C substituting for Si at the coincidence interface of Si-terminated NiSi2(111) with N-terminated TiN(111), one solute atom per 0.88 nm², matched at 7:12 surface cells, rotated by 10.9°, TiN strained by -2.8% and -2.8% / r²SCAN (remark: not checked against measurements; an idealized interface, with no sites tried inside the TiN; the solute relaxes over 1 Å off that site) / segregation energy from its most stable form, off the lattice sites beside an empty Si site, in bulk NiSi2 (negative if bound) (most stable site): -1.42 eV